Computed values

| compound | symmetry | experimental value | method | result |
|---|---|---|---|---|
| U<sub>3</sub>CS<sub>2</sub> | P-3m1, no. 164 | - | r2SCAN meta-GGA | ρ 11.14 g/cm3; cohesive energy of the solid 6.24 eV per atom; Fermi-level density of states 0.63 per eV per atom |
| Nb<sub>2</sub>Ti<sub>2</sub>As<sub>3</sub> | I2<sub>1</sub>3, no. 199 | - | DFT (PBEsol) | ρ 7.41 g/cm3; Fermi-level density of states 0.93 per eV per atom |
| LiAlS2 | I-42d | - | r2SCAN meta-GGA | r2SCAN electronic dielectric constant 4.00 |
| SrCuF4 | R-3 | - | DFT (PBE) | magnetic moment 0.17 μB/atom |
| serrabrancaite (MnPO<sub>4</sub>·H<sub>2</sub>O) | - | - | r2SCAN meta-GGA | ρ 3.13 g/cm3; energy above the convex hull of competing phases -35 meV per atom; cohesive energy of the solid 4.75 eV per atom |
| Cs6Tl2Pb3Sn4 | P1 | - | r2SCAN meta-GGA | volume per atom 51.1 Å^3/atom |
| MoBe<sub>2</sub>I<sub>2</sub>Cl<sub>5</sub> | Pc, no. 7 | - | r2SCAN+U | volume per atom 30.3 Å^3/atom |
| U<sub>2</sub>B<sub>2</sub>N | P-6m2, no. 187 | - | r2SCAN meta-GGA | volume per atom 12.4 Å^3/atom |
| Mo<sub>2</sub>VB<sub>6</sub> | R-3m, no. 166 | - | r2SCAN meta-GGA | volume per atom 8.7 Å^3/atom |
| Mn<sub>2</sub>LiKO<sub>4</sub> | Pmn2<sub>1</sub>, no. 31 | - | r2SCAN+U+rVV10 | magnetic moment 0.00 μB/atom |
| MnO(SO4) | C2/c | - | r2SCAN+rVV10 | volume per atom 10.9 Å^3/atom |
| aluminum titanate | Cc, no. 9 | - | r2SCAN+rVV10 | magnetic moment 0.00 μB/atom |
| KFeSe2 | C2/c | - | r2SCAN meta-GGA | ρ 3.73 g/cm3; energy above the convex hull of competing phases -56 meV per atom; cohesive energy of the solid 3.57 eV per atom |
| TaVNi2B6 | Amm2 | - | r2SCAN meta-GGA | maximum magnetic moment on an individual atom 0.15 Bohr magnetons; magnetization 0.00 T; absolute spin polarisation at the Fermi level 0.0 %; min(E<sub>non</sub>-FM) − E<sub>FM</sub> -0.2 meV per magnetic atom |
| trivanadium heptoxide | I-4, no. 82 | V3O7 (C2/c): density 3.46 g/cm³ (single crystal, macroscopic density) | DFT (PBE) | ρ 1.36 g/cm3; energy above the convex hull of competing phases 49 meV per atom; cohesive energy of the solid 6.09 eV per atom |
| MgLi<sub>2</sub>SiSe<sub>4</sub> | P-42c, no. 112 | - | r2SCAN+rVV10 | magnetic moment 0.00 μB/atom |